DFT results

compound, symmetry, case, theory, remark, result
HfTi2MoN4, P3m1, -, LDA, -, DOS within ~0.2 eV of E_F 0.556 states/eV per atom
In2AlP2N, Cm, -, r²SCAN, without LO-TO splitting, highest optical phonon frequency at Γ 676 cm^-1
Sc2MnAuC, P4/mmm, -, HSE06, not the ground state, cell volume per atom 16.5 Å^3/atom
Ti5Al2, C2/m, 12 GPa, PET-OMAD-S (machine-learned potential), without LO-TO splitting, highest optical phonon frequency at Γ 372 cm^-1
HfSnPtSe6, R3, +1.2% biaxial strain in the (0001) plane, vdW-DF3-opt2, -, strain-induced change in total energy 1.934 meV atom⁻¹; average in-plane stress (tensile positive) 1.197 GPa
CsI2, C2/m, applied [010]–[100] shear of +6.75%, HSE06, without LO-TO splitting, highest optical phonon frequency at Γ 170 cm^-1
Sr2NiAuP2, P-6m2, -, PBEsol, -, theoretical density 6.478 g/cc; mean NN distance 2.617 Å; lattice constant a 4.091 Å; cell length c 8.716 Å; average Ni-site bond length (3 nearest neighbors) 2.362 Å
NaBiZr2O6, R3, -, SevenNet-0 (machine-learned potential), without LO-TO splitting, highest optical phonon frequency at Γ 733 cm^-1